Computed values

HfVSe2Te2 [P2/m] / r2SCAN+D3(BJ)+SOC / net magnetic moment 0.2 μB per atom
RbErTe2 [R-3m, no. 166], lattice parameters set to KErTe2 values / r²SCAN / net magnetic moment 0.7 μB per atom
IrNiCu [P3m1, no. 156], lattice parameters set to CoNiCu values / WC / net magnetic moment 0.2 μB per atom
Ta2AlCo5 [C222, no. 21], uniaxial [100] strain of +2.4% / OFR2 / net magnetic moment 0.3 μB per atom
CaCoSn [P4/nmm, no. 129] / HSE / net magnetic moment 0.6 μB per atom
FePt2Ni [P4/mmm], -2.25% uniaxial strain along [001] / r2SCAN+rVV10 / net magnetic moment 1.3 μB per atom
Zr4WCr [P4/mmm, no. 123] / HSE / net magnetic moment 0.3 μB per atom
MnRh2Al3 [P4/mmm, no. 123] / r²SCAN / net magnetic moment 0.4 μB per atom
hcp Co, strained +4.5% in shear between [1-100] and [0001] / AM05 / net magnetic moment 1.6 μB per atom [measured: unstrained Co (P63/mmc): saturation moment per atom 1.72 μB (from saturation magnetisation)]
elpasolite Cs2KCuF6, ε_biax = -2.4% in the (111) plane / HSE12 / net magnetic moment 0.2 μB per atom
CuSiO3 [Pmma, no. 51], ε_biax = +1% in the (001) plane / RS-DDH (remark: not the ground state) / net magnetic moment 0.2 μB per atom
MgMn2Au3 [P4/mmm, no. 123] / DFT-LDA (remark: not the ground state) / net magnetic moment 1.3 μB per atom